First-principles data

MACE-MPA-0 (machine-learned potential) gives Cd2 Hg2 Se1 Te3 (space group P3m1, trigonal) a lowest optical phonon at the zone centre (negative if imaginary) of 20.68 cm⁻¹.
SevenNet-l3i5 (machine-learned potential) gives Al2 Au1 Co2 Fe1 Ti2 (space group P-4m2, tetragonal) (remark: not the ground state; doubtful: it relaxed to a cell whose proportions differ from the given one's by over 8%) a lowest optical phonon at the zone centre (negative if imaginary) of 70.66 cm⁻¹.
HSE06+D3(BJ) predicts that C23H11F5O2S2 (space group P-1) (at 0.5 GPa) (remark: doubtful: the cell isn't fully relaxed) has a lowest optical phonon at the zone centre (negative if imaginary) of 33.02 cm⁻¹.
MACE-MPA-0 (machine-learned potential) gives B1 N5 Sc3 Y1 (space group Imm2, orthorhombic) a lowest optical phonon at the zone centre (negative if imaginary) of -523.2 cm⁻¹.
PBEsol predicts that Al3 B1 N1 P3 (space group Cm, monoclinic) has a lowest optical phonon at the zone centre (negative if imaginary) of 99.05 cm⁻¹.
MACE-MPA-0 (machine-learned potential) gives TlAlPAs (space group Cm) a lowest optical phonon at the zone centre (negative if imaginary) of 35.13 cm⁻¹.
PET-OMat-S (machine-learned potential) gives Co2 Cu3 Pd2 (space group Imm2, orthorhombic) a lowest optical phonon at the zone centre (negative if imaginary) of 65.54 cm⁻¹.
rev-vdW-DF2 gives ordered GaTe0.5Se0.5 (space group P6_3mc, hexagonal) ((0001) in-plane biaxial strain of +0.8%) a lowest optical phonon at the zone centre (negative if imaginary) of 22.58 cm⁻¹.
HSE06 gives CaRh3Ge2 (space group P6/mmm) a lowest optical phonon at the zone centre (negative if imaginary) of 67.15 cm⁻¹.
PBEsol gives Rh1 Si2 (space group Fm-3m, cubic) a lowest optical phonon at the zone centre (negative if imaginary) of 277.3 cm⁻¹.
EAM (force field) predicts that Co1 Ni4 Pd3 (space group Cmmm, orthorhombic) has a lowest optical phonon at the zone centre (negative if imaginary) of 85.86 cm⁻¹.
r²SCAN gives Ru1 S3 Sr1 (space group Pnma, orthorhombic) (remark: doubtful) a lowest optical phonon at the zone centre (negative if imaginary) of -114.2 cm⁻¹.
EAM (force field) gives Al1 Ta1 W6 (space group R-3m, rhombohedral) a lowest optical phonon at the zone centre (negative if imaginary) of 101.6 cm⁻¹.
PBEsol gives Ge1 P1 Pt5 (space group P4/mmm, tetragonal) a lowest optical phonon at the zone centre (negative if imaginary) of 44.83 cm⁻¹.
PBEsol predicts that Be1 Cd4 S5 (space group I-4m2, tetragonal) has a lowest optical phonon at the zone centre (negative if imaginary) of 38.41 cm⁻¹.
MACE-MPA-0+D3(BJ) (machine-learned potential) gives SrCaP4O8 (space group Cm) a lowest optical phonon at the zone centre (negative if imaginary) of -395.9 cm⁻¹.